r2SCAN meta-GGA predicts that Li3ScTi4Co2Ni3Ge5 (C2) has a bulk modulus K of 142 GPa. r2SCAN meta-GGA predicts that Sc6SiS5 (C2/m) has a bulk modulus K of 98 GPa.